Simulation summary

monoclinic KAlS2 (#5) was studied in PET-MAD-S 1.6 (machine-learned potential), where its incompressibility equals 18 GPa. Within PET-OMat-S (machine-learned potential), SrPdRhGe2 (I-4m2) is found to have an incompressibility of 70 GPa. trigonal Al3Co2 (#164) was studied in AM05, where its incompressibility equals 148 GPa. orthorhombic HfNbGe2 (#44) was studied in PET-OMat-S (machine-learned potential), where its incompressibility equals 121 GPa. Within PET-OMat-S+D3(BJ) (machine-learned potential), hexagonal CrP2 (#187) is found to have an incompressibility of 136 GPa. Within DFT (PBEsol), cubic LiTaIrIn (#216) is found to have an incompressibility of 179 GPa. hexagonal YAuP (#187) was studied in HSE06 hybrid DFT, where its incompressibility equals 111 GPa. cubic Rh7Ga (#225) was studied in DFT (PBEsol), where its incompressibility equals 274 GPa. Within SevenNet-0+D3(BJ) (machine-learned potential), monoclinic Ba3Sr2N2S2 (#8) is found to have an incompressibility of 34 GPa. monoclinic HfTaNb7 (#8) was studied in PET-OMat-S (machine-learned potential), where its incompressibility equals 156 GPa. cubic AuLi2Zn (#216) was studied in PET-OMat-S (machine-learned potential), where its incompressibility equals 56 GPa. tetragonal CsLiMgS2 (#119) was studied in DFT (PBEsol), where its incompressibility equals 28 GPa. Cu2AlBSe4 (I-4) was studied in HSEsol, where its incompressibility equals 86 GPa. ScInTe2 (R-3m) was studied in r2SCAN meta-GGA, where its incompressibility equals 34 GPa. Within HSE06 hybrid DFT, tetragonal Ru2GeAl (#123) is found to have an incompressibility of 241 GPa. trigonal TlMgScCl6 (#149) was studied in PET-OMat-S (machine-learned potential), where its incompressibility equals 18 GPa. Within rVV10, Tl2Ga2S3Te (P3m1) is found to have an incompressibility of 29 GPa. orthorhombic Mg2Al5In (#21) was studied in DFT (PBEsol), where its incompressibility equals 64 GPa. TiRh2Pd (P4/mmm) was studied in HSE06 hybrid DFT, where its incompressibility equals 242 GPa. NbSi3C3Sn (Pm) was studied in PET-OMAD-S (machine-learned potential), where its incompressibility equals 118 GPa. orthorhombic Sr2Ag2Al (#71) was studied in MACE-MPA-0 (machine-learned potential), where its incompressibility equals 34 GPa. tetragonal WCoAl5 (#123) was studied in HSE06 hybrid DFT, where its incompressibility equals 147 GPa. Within SevenNet-0 (machine-learned potential), CoPd3Si8 (Pm-3m) is found to have an incompressibility of 127 GPa. Within PET-OMAD-S (machine-learned potential), Ga2AlP2Sb (I-4m2) is found to have an incompressibility of 68 GPa.